* orthorhombic Ni₄SiGe (No. 31): DFT-PBEsol heat of formation -0.49 eV atom⁻¹